Calculated properties

crystal & symmetry & theory & remark & CuBS$_{2}$–AgBS$_{2}$ mixing energy (I$\bar{4}$2d endmembers as reference) [meV per atom] \\
\hline
AgB$_{2}$CuS$_{4}$ & #82 & DFT (LDA) & doubtful: it includes the strain energy of another functional's geometry & 28.43 \\